Computed values

DFT-PBE run on B2 NiMn in Pm-3m, No. 221, (110) slab, thickness t = 8.1 Å (remark: doubtful: it includes the strain energy of another functional's geometry) finished: surface energy per unit area = 1.72 J/m²
PBE+D4 run on KF in Fm-3m, (001) surface, 10.8 Å film finished: surface energy per unit area = 0.25 J/m²
DFT-PBEsol run on ZrTa2C3 in P-3m1, (10-10) surface, 8.3 Å film finished: surface energy per unit area = 3.96 J/m²
DFT-r2SCAN run on Cd3ZnS2Se2 in Cm, (010) surface, 10.4 Å film (remark: doubtful: it includes the strain energy of another functional's geometry) finished: surface energy per unit area = 0.38 J/m²
revPBE run on wurtzite boron nitride, (11-20) slab, thickness t = 3.8 Å (remark: doubtful: it includes the strain energy of another functional's geometry) finished: surface energy per unit area = 2.25 J/m²
DFT-PBE run on trigonal NiAl2 in P-3m1, No. 164, (11-20) slab, thickness t = 5.6 Å (remark: doubtful: it includes the strain energy of another functional's geometry) finished: surface energy per unit area = 1.40 J/m²
PET-OMAD-S (machine-learned potential) run on GeSc2Se2Te2 in Imm2, (010) surface, 8.5 Å film finished: surface energy per unit area = 0.33 J/m²
PBE+D4 run on indium phosphide (InP), (110) slab, thickness t = 6.2 Å (remark: doubtful: it includes the strain energy of another functional's geometry) finished: surface energy per unit area = 0.85 J/m²; vs experiment: surface energy 0.86 J/m² ((110) face, fracture surface energy)
PBE+D3(BJ) run on hexagonal LaCu2 in P6/mmm, No. 191, (10-11) slab, thickness t = 10.5 Å (remark: doubtful: it includes the strain energy of another functional's geometry) finished: surface energy per unit area = 1.33 J/m²
DFT-PBEsol run on orthorhombic PtSi in Pnma, (010) surface, 9.0 Å film finished: surface energy per unit area = 1.71 J/m²
DFT-PBEsol run on CsScF4 in I-4m2, (100) surface, 16.2 Å film finished: surface energy per unit area = -0.07 J/m²
PET-OMAD-S (machine-learned potential) run on orthorhombic ZrNb2 in Fmmm, No. 69, (010) slab, thickness t = 19.7 Å finished: surface energy per unit area = 1.71 J/m²